DFT results

Task: estimate the r²SCAN result for TiBeSi (space group P-6m2).
Answer: electrical resistivity due to phonon scattering at 300 K along the least resistive direction 11.50 micro-ohm cm, electrical resistivity anisotropy ratio (max/min) 1.28, Ziman resistivity ρe-ph at T = 77 K (r²SCAN) 0.95 micro-ohm cm, temperature coefficient of resistivity (TCR) due to electron-phonon scattering at 300 K, calculated with r2SCAN 0.437 % per K, Drude momentum relaxation time at T = 300 K calculated with r²SCAN 36.1 fs and intraband plasma energy at the r2SCAN level 3.17 eV

Task: estimate the r²SCAN result for NaCa₂Ga₂N₂H (space group I4/mmm) (spin-orbit: if heavy).
Answer: electrical resistivity due to phonon scattering at 300 K along the least resistive direction 11.61 micro-ohm cm, electrical resistivity anisotropy ratio (max/min) 442.32, r2SCAN Ziman electron-phonon resistivity at 77 K, SOC-corrected where applicable 2.82 micro-ohm cm, temperature coefficient of the phonon-limited resistivity at 300 K (r2SCAN, with any spin-orbit correction) 0.376 % per K, electron transport relaxation time τtr at 300 K (Drude model, r2SCAN, incl. any SOC correction) 22.3 fs and bare plasma frequency from the r2SCAN functional, after any correction for spin-orbit effects 3.55 eV

Q: What does GGA-PBEsol give for Zr₄BeB₇ (space group P-6m2)?
A: The electrical resistivity due to phonon scattering at 300 K along the least resistive direction is 8.69 micro-ohm cm, the electrical resistivity anisotropy ratio (max/min) is 1.34, the electron-phonon resistivity at 77 K in the Ziman approximation is 0.49 micro-ohm cm, the temperature coefficient of resistivity (TCR) due to electron-phonon scattering at 300 K is 0.508 % per K, the τ_Drude(300 K) is 24.9 fs and the unscreened plasma energy ħω_p calculated with the PBEsol functional is 4.55 eV.

Task: estimate the GGA-PBEsol result for MgCuBe₄ (space group F-43m).
Answer: electrical resistivity due to phonon scattering at 300 K along the least resistive direction 12.39 micro-ohm cm, electrical resistivity anisotropy ratio (max/min) 1.00, electron-phonon resistivity at 77 K in the Ziman approximation 0.65 micro-ohm cm, temperature coefficient of resistivity (TCR) due to electron-phonon scattering at 300 K 0.514 % per K, τ_Drude(300 K) 14.0 fs and unscreened plasma energy ħω_p calculated with the PBEsol functional 5.32 eV

Q: What does GGA-PBEsol give for L12 Ni₃Pt?
A: The electrical resistivity due to phonon scattering at 300 K along the least resistive direction is 3.70 micro-ohm cm, the mean spin polarisation of the phonon-limited current is 67 %, the magnitude of the mean spin polarization P of the phonon-limited conductivity is 67 % and the highest spin polarisation of the phonon-limited conductivity along any direction is 67 %.

Task: estimate the r²SCAN result for NiGa (space group P6/mmm) (spin-orbit: if heavy).
Answer: electrical resistivity due to phonon scattering at 300 K along the least resistive direction 2.84 micro-ohm cm, electrical resistivity anisotropy ratio (max/min) 8.93, r2SCAN Ziman electron-phonon resistivity at 77 K, SOC-corrected where applicable 0.98 micro-ohm cm, temperature coefficient of the phonon-limited resistivity at 300 K (r2SCAN, with any spin-orbit correction) 0.369 % per K, electron transport relaxation time τtr at 300 K (Drude model, r2SCAN, incl. any SOC correction) 22.3 fs and bare plasma frequency from the r2SCAN functional, after any correction for spin-orbit effects 5.61 eV

Task: estimate the GGA-PBEsol result for Fe₂NiPt (space group P4/mmm).
Answer: electrical resistivity due to phonon scattering at 300 K along the least resistive direction 3.57 micro-ohm cm, mean spin polarisation of the phonon-limited current 74 %, magnitude of the mean spin polarization P of the phonon-limited conductivity 74 % and highest spin polarisation of the phonon-limited conductivity along any direction 75 %

Task: estimate the r²SCAN result for LiRu₇Rh₄ (space group P-6m2) (spin-orbit: if heavy).
Answer: electrical resistivity due to phonon scattering at 300 K along the least resistive direction 7.60 micro-ohm cm, electrical resistivity anisotropy ratio (max/min) 9.03, electron transport relaxation time τtr at 300 K (Drude model, r2SCAN, incl. any SOC correction) 10.5 fs, bare plasma frequency from the r2SCAN functional, after any correction for spin-orbit effects 6.56 eV and electrical resistivity of a square nanowire 8 nm wide at 300 K (r2SCAN, with any SOC correction) 11.1 micro-ohm cm

Q: What does r²SCAN give for ScZrN₂ (space group P4/nmm) (spin-orbit: if heavy)?
A: The electrical resistivity due to phonon scattering at 300 K along the least resistive direction is 14.44 micro-ohm cm, the electrical resistivity anisotropy ratio (max/min) is 1.82, the r2SCAN Ziman electron-phonon resistivity at 77 K, SOC-corrected where applicable is 1.14 micro-ohm cm, the temperature coefficient of the phonon-limited resistivity at 300 K (r2SCAN, with any spin-orbit correction) is 0.459 % per K, the electron transport relaxation time τtr at 300 K (Drude model, r2SCAN, incl. any SOC correction) is 8.3 fs and the bare plasma frequency from the r2SCAN functional, after any correction for spin-orbit effects is 5.89 eV.

Task: estimate the GGA-PBEsol result for Fe₃Pd (space group P4/mmm).
Answer: electrical resistivity due to phonon scattering at 300 K along the least resistive direction 3.94 micro-ohm cm, mean spin polarisation of the phonon-limited current 94 %, magnitude of the mean spin polarization P of the phonon-limited conductivity 94 % and highest spin polarisation of the phonon-limited conductivity along any direction 95 %

Q: What does r²SCAN give for TiTaBi₂ (space group P4mm)?
A: The electrical resistivity due to phonon scattering at 300 K along the least resistive direction is 10.69 micro-ohm cm, the electrical resistivity anisotropy ratio (max/min) is 21.88, the Ziman resistivity ρe-ph at T = 77 K (r²SCAN) is 3.03 micro-ohm cm, the temperature coefficient of resistivity (TCR) due to electron-phonon scattering at 300 K, calculated with r2SCAN is 0.352 % per K, the Drude momentum relaxation time at T = 300 K calculated with r²SCAN is 23.2 fs and the intraband plasma energy at the r2SCAN level is 3.67 eV.

Q: What does r²SCAN give for Cu₆AsSe (space group P4mm) (spin-orbit: if heavy)?
A: The electrical resistivity due to phonon scattering at 300 K along the least resistive direction is 22.51 micro-ohm cm, the electrical resistivity anisotropy ratio (max/min) is 2.09, the r2SCAN Ziman electron-phonon resistivity at 77 K, SOC-corrected where applicable is 5.39 micro-ohm cm, the temperature coefficient of the phonon-limited resistivity at 300 K (r2SCAN, with any spin-orbit correction) is 0.348 % per K, the electron transport relaxation time τtr at 300 K (Drude model, r2SCAN, incl. any SOC correction) is 8.4 fs and the bare plasma frequency from the r2SCAN functional, after any correction for spin-orbit effects is 4.63 eV.

Q: What does GGA-PBEsol give for Ni₈Cu (space group I4/mmm)?
A: The electrical resistivity due to phonon scattering at 300 K along the least resistive direction is 2.21 micro-ohm cm, the mean spin polarisation of the phonon-limited current is 92 %, the magnitude of the mean spin polarization P of the phonon-limited conductivity is 92 % and the highest spin polarisation of the phonon-limited conductivity along any direction is 92 %.

Q: What does GGA-PBEsol give for FeCoNi₂ (space group P4/mmm)?
A: The electrical resistivity due to phonon scattering at 300 K along the least resistive direction is 2.07 micro-ohm cm, the mean spin polarisation of the phonon-limited current is 91 %, the magnitude of the mean spin polarization P of the phonon-limited conductivity is 91 % and the highest spin polarisation of the phonon-limited conductivity along any direction is 94 %.

Q: What does r²SCAN give for BaSr₂Al₂Ge₂ (space group Immm)?
A: The electrical resistivity due to phonon scattering at 300 K along the least resistive direction is 38.45 micro-ohm cm, the electrical resistivity anisotropy ratio (max/min) is 20.33, the Ziman resistivity ρe-ph at T = 77 K (r²SCAN) is 11.69 micro-ohm cm, the temperature coefficient of resistivity (TCR) due to electron-phonon scattering at 300 K, calculated with r2SCAN is 0.361 % per K, the Drude momentum relaxation time at T = 300 K calculated with r²SCAN is 13.4 fs and the intraband plasma energy at the r2SCAN level is 2.26 eV.

Q: What does r²SCAN give for HfZr₅C₆ (space group C2/m)?
A: The electrical resistivity due to phonon scattering at 300 K along the least resistive direction is 17.40 micro-ohm cm.

Task: estimate the GGA-PBEsol result for Zr₂Al₅Si (space group P-4m2).
Answer: electrical resistivity due to phonon scattering at 300 K along the least resistive direction 13.01 micro-ohm cm, electrical resistivity anisotropy ratio (max/min) 1.74, electron-phonon resistivity at 77 K in the Ziman approximation 1.38 micro-ohm cm, temperature coefficient of resistivity (TCR) due to electron-phonon scattering at 300 K 0.401 % per K, τ_Drude(300 K) 29.1 fs and unscreened plasma energy ħω_p calculated with the PBEsol functional 3.33 eV

Task: estimate the r²SCAN result for Ca₂GaON (space group P4/nmm) (spin-orbit: if heavy).
Answer: electrical resistivity due to phonon scattering at 300 K along the least resistive direction 12.62 micro-ohm cm, electrical resistivity anisotropy ratio (max/min) 286.70, r2SCAN Ziman electron-phonon resistivity at 77 K, SOC-corrected where applicable 2.96 micro-ohm cm, temperature coefficient of the phonon-limited resistivity at 300 K (r2SCAN, with any spin-orbit correction) 0.378 % per K, electron transport relaxation time τtr at 300 K (Drude model, r2SCAN, incl. any SOC correction) 23.5 fs and bare plasma frequency from the r2SCAN functional, after any correction for spin-orbit effects 3.32 eV

Task: estimate the GGA-PBEsol result for NiCo2O4 (space group Imma).
Answer: electrical resistivity due to phonon scattering at 300 K along the least resistive direction 78.00 micro-ohm cm, mean spin polarisation of the phonon-limited current -100 %, magnitude of the mean spin polarization P of the phonon-limited conductivity 100 % and highest spin polarisation of the phonon-limited conductivity along any direction 100 %

Q: What does r²SCAN give for SrCa₂Al₂Ge₂ (space group Immm)?
A: The electrical resistivity due to phonon scattering at 300 K along the least resistive direction is 27.26 micro-ohm cm, the electrical resistivity anisotropy ratio (max/min) is 13.16, the Ziman resistivity ρe-ph at T = 77 K (r²SCAN) is 6.53 micro-ohm cm, the temperature coefficient of resistivity (TCR) due to electron-phonon scattering at 300 K, calculated with r2SCAN is 0.369 % per K, the Drude momentum relaxation time at T = 300 K calculated with r²SCAN is 16.2 fs and the intraband plasma energy at the r2SCAN level is 2.58 eV.

Q: What does r²SCAN give for Tb₂MgNi₆Al₉ (space group P6/mmm)?
A: The electrical resistivity due to phonon scattering at 300 K along the least resistive direction is 8.88 micro-ohm cm, the electrical resistivity anisotropy ratio (max/min) is 4.14, the Ziman resistivity ρe-ph at T = 77 K (r²SCAN) is 2.18 micro-ohm cm, the temperature coefficient of resistivity (TCR) due to electron-phonon scattering at 300 K, calculated with r2SCAN is 0.386 % per K, the Drude momentum relaxation time at T = 300 K calculated with r²SCAN is 18.6 fs and the intraband plasma energy at the r2SCAN level is 3.83 eV.

Task: estimate the GGA-PBEsol result for DyCuAu (space group I4mm).
Answer: electrical resistivity due to phonon scattering at 300 K along the least resistive direction 13.58 micro-ohm cm, electrical resistivity anisotropy ratio (max/min) 1.06, electron-phonon resistivity at 77 K in the Ziman approximation 2.94 micro-ohm cm, temperature coefficient of resistivity (TCR) due to electron-phonon scattering at 300 K 0.343 % per K, τ_Drude(300 K) 14.2 fs and unscreened plasma energy ħω_p calculated with the PBEsol functional 4.99 eV

Task: estimate the GGA-PBEsol result for ScZr₂B₂N₂ (space group R-3m).
Answer: electrical resistivity due to phonon scattering at 300 K along the least resistive direction 9.73 micro-ohm cm, electrical resistivity anisotropy ratio (max/min) 1.86, electron-phonon resistivity at 77 K in the Ziman approximation 0.56 micro-ohm cm, temperature coefficient of resistivity (TCR) due to electron-phonon scattering at 300 K 0.495 % per K, τ_Drude(300 K) 18.6 fs and unscreened plasma energy ħω_p calculated with the PBEsol functional 4.79 eV

Q: What does GGA-PBEsol give for ScMg₉N₂ (space group R3m)?
A: The electrical resistivity due to phonon scattering at 300 K along the least resistive direction is 6.94 micro-ohm cm, the electrical resistivity anisotropy ratio (max/min) is 13.39, the electron-phonon resistivity at 77 K in the Ziman approximation is 1.27 micro-ohm cm, the temperature coefficient of resistivity (TCR) due to electron-phonon scattering at 300 K is 0.383 % per K, the τ_Drude(300 K) is 20.7 fs and the unscreened plasma energy ħω_p calculated with the PBEsol functional is 4.85 eV.